{"formula": "InGaZnO4", "sg": "No. 10", "case": "substitutional iron on the gallium site, Ga and Zn ordered in rows, charge 0, spin 5/2, about Cs symmetry, nucleus: Zn with 4 O at 1.97 to 2.00 Å, 3.32 Å from the atom with the most spin, mean of 2 alike", "xc": "r2SCAN on HSE06 geometries", "⁶⁷Zn electric quadrupole coupling e²qQ/h [MHz]": -5.29, "spin-up minus spin-down electron count in the atom's Voronoi cell [electrons]": 0.010}
{"formula": "B4 ZnO", "case": "defect pair of substitutional copper on the zinc site and substitutional nitrogen on the oxygen site, charge +2, spin 1, about Cs symmetry, nucleus: Zn with 4 O at 1.92 to 2.11 Å, 2.72 Å from the atom with the most spin, mean of 2 alike", "xc": "r2SCAN on HSE06 geometries", "⁶⁷Zn electric quadrupole coupling e²qQ/h [MHz]": 31.8, "spin-up minus spin-down electron count in the atom's Voronoi cell [electrons]": 0.011}